DFT results

We ran r2SCAN on Al diffusion along the Σ13 (510)[001] symmetric tilt grain boundary in fcc Cu (remark: this method missed its lab check; may depend on the cell's width) and found that its change in diffusion activation energy from bulk to boundary (direction of lowest activation energy) is -1.15 eV and its Q_gb,min − Q_bulk + E_seg is -1.33 eV.
We ran r2SCAN on boundary diffusion of Cl along the commensurate (coincidence) Rh(111)/3C-SiC(111) interface, Si termination (near-coincidence 4:3 cell, rotated through 30°, SiC layer under 0.7% and 0.7% in-plane strain) (remark: this method missed its lab check; an idealized interface; may depend on the cell's width) and found that its change in diffusion activation energy from bulk to boundary (direction of lowest activation energy) is -0.20 eV and its Q_gb,min − Q_bulk + E_seg is -1.39 eV.